DFT results

Q: What does PBEsol ΔSCF on r2SCAN+rVV10 geometries give for a surface Hf atom (bonded to 6 O, and to O and C of the adsorbate; 1.6 Å below the adsorbate-free surface's top heavy atom) beside intact adsorbed CO2 on hydroxylated (-111) face of monoclinic-phase HfO2 bearing 2.3 terminal and 2.3 bridging OH groups per square nanometer (coverage 0.76 × 10¹⁴ cm⁻²) (remark: its lab check passed, but had no case like this; at best metastable, as a reacted form is lower; less sure for a transition metal in a compound)?
A: The core-level Hf 4f7/2 binding-energy shift (relative to the substrate's own line) is 0.32 eV.